crystal  symmetry  case  theory  remark  result
OsAl  Pm-3m  P trapped at a vacancy of Os, P next to 7 Os and 4 Al, one Al atom moved from its own site to a site of Os  r2SCAN  rough, from a coarse k-mesh  trace of the relaxation volume tensor 0.3 Å³
Br adsorbed on clean Ru(10-10), coverage 13.1 nm⁻²  -  reaction HBr(g) → Br(surface) + 1/2 H2(g), 0.92 nm² cell  RPBE//r²SCAN+rVV10  r2SCAN+rVV10 missed its lab check; a rebuilt layer, which a real surface needn't reach; its electronic state is in doubt; r2SCAN+rVV10's magnetism here may be an artefact  mean energy change of the reaction on going from zero to this coverage -0.49 eV
aminated m-HfO2(001) with 3.8 bridging NH2/nm² and 3.8 bridging OH/nm²  -  surface O atom (bonded to H and 2 Hf; accepting an H bond from O; 0.3 Å below the adsorbate-free surface's top heavy atom) beside reacted Cl2 (split into Cl (on Hf) and Cl (on N)), coverage 0.95 per nm²  PBEsol ΔSCF on r²SCAN+rVV10 geometries  its lab check passed, but had no case like this; the surface is metastable, as it has a lower form; other products may be lower  O 1s core-level binding energy (CLBE, from the surface's pre-adsorption vacuum level, aligned to one measured peak) 536.48 eV; O 1s binding energy shift relative to the substrate peak 1.66 eV
Rh3Li  Imm2  (111) top surface, current in that plane and perpendicular to [10-1], single crystal with fully diffuse surfaces  r²SCAN + a Boltzmann size-effect model  not checked against measurements; its bulk resistivity comes from a calculation that missed its lab check  electrical resistivity at T = 295 K for a square cross-section interconnect line with 5 nm width 35.6 micro-ohm cm; electrical resistivity at T = 295 K for a square cross-section interconnect line with 10 nm width 26.6 micro-ohm cm; electrical resistivity at T = 295 K for a square cross-section interconnect line with 20 nm width 22.1 micro-ohm cm
In-Ga-Zn oxide (amorphous, 5:1:6 metal atomic ratio)  -  Ga atom (with a share of the trapped electrons; neighbours O at 1.91, 1.92 and 2.02 Å; nearest metal Zn at 2.54 Å; 1.55 Å from the defect) at an O vacancy with one H 2.7 Å away (charge -1; as H on metal; the missing O was bonded to 1 In, 1 Ga and 1 Zn; the metals nearest to the vacant site are Ga at 1.6 Å, Zn at 1.7 Å, In at 2.3 Å, Zn at 3.2 Å and Zn at 3.7 Å)  HSE06 ΔSCF on r²SCAN geometries  not checked against measurements; a learned potential made the glass; it may ionize in a larger cell; metals trap two of the electrons, and in HSE06 such forms are almost never as stable as charge +1; without the cell's charged background, about 0.2 eV higher per unit of positive charge  core-electron binding energy shift ΔCEBE of Ga 2p from the Ga mean in the defect-free film -0.58 eV
interstitial H near the interface of Al2O3 on As-terminated GaAs(001)  -  8.8 Å into the GaAs from interface 1, the upper As-terminated (001) face of GaAs against Al2O3, bonded to 1 As + 1 Ga at charge +1, bonded to 1 Ga at charge -1  HISS  one site in one model; a metastable level in HSE06; the same calculation in HSE06 missed its lab check  trap energy E_T − E_V for the +1/0 transition, with respect to the GaAs valence band 1.45 eV; trap energy E_T − E_V for the 0/-1 transition, with respect to the GaAs valence band 0.59 eV
vacancy-compensated Ba-doped Pca2₁ ZrO2, Ba on 6.25% of cation sites and vacancies on 3.12% of O sites  -  clamped to the polar phase's (001) plane at 0% biaxial strain, in its own lowest orientation, one quasi-random Zr30Ba2O62 cell  r²SCAN+rVV10  not checked against measurements  total energy difference with respect to the Pca2_1 ferroelectric film 0.0 meV per formula unit
sinoite (Si2N2O)  -  Ni substituting for Si, charge -2, spin 1, about C1 symmetry, nucleus: Si with 1 O at 1.64 Å and 3 N at 1.65 to 1.76 Å, 3.16 Å from the atom with the most spin  PBEsol on HSE06 geometries  the isotropic part lacks core polarization  ²⁹Si Fermi contact term 2.71 MHz; anisotropic HF interaction constant b for ²⁹Si (defined by A∥ = a + 2b) 0.41 MHz